First-principles data

Formula & Case & Theory & Remark & ⁶⁹Ga isotropic hyperfine coupling [MHz] & ⁶⁹Ga anisotropic hyperfine parameter b (A∥ = a + 2b) [MHz] \\
\hline
GaN & pair made of Mn incorporated on the Ga sublattice and O incorporated on the N sublattice, charge 0, spin 5/2, about Cs symmetry, nucleus: Ga with 4 N at 1.91 to 1.96 Å, 3.16 Å from the atom with the most spin, mean of 2 alike & HSE & the isotropic part lacks core polarization & 7.36 & 0.62 \\